Computed values

Si0.5Ge0.5(100)-(2×1), with one H on each dimer atom, after adsorbing 0.8 HF per nm², 1.23 nm² cell
functional: r²SCAN+rVV10
remark: a rebuilt layer, which a real surface needn't reach; one random arrangement of the alloy
mean Bader charge (added F bonded to 1 Si): -0.89 e
mean F-Si bond length (added F bonded to 1 Si): 1.619 Å

monolayer MoS2 with 11.5 H per nm² adsorbed, cell area 1.40 nm²
functional: r²SCAN+rVV10
remark: a rebuilt layer, which a real surface needn't reach
mean Bader charge (added H bonded to 1 S): 0.05 e
mean H-S bond length (added H bonded to 1 S): 1.392 Å

Br-substituted a-HfO2, 3.3 of the initial 6.7 OH per nm² exchanged for Br, cell area 1.20 nm²
functional: r²SCAN+rVV10
remark: a rebuilt layer, which a real surface needn't reach; one patch of a glass that a learned potential made
mean Bader charge (added Br bonded to 1 Hf): -0.69 e
mean Br-Hf bond length (added Br bonded to 1 Hf): 2.712 Å

fluorinated w-ZnO(0001) slab (bridging F: 5.6 nm⁻²) with 7.4 HF nm⁻² adsorbed, cell area 1.08 nm²
functional: r²SCAN+rVV10
remark: a rebuilt layer, which a real surface needn't reach; the polar slab has an unscreened field
mean Bader charge (added F bonded to 4 Zn, with at least one of those over 0.6 Å above it): -0.80 e
mean F-Zn bond length (added F bonded to 4 Zn, with at least one of those over 0.6 Å above it): 2.179 Å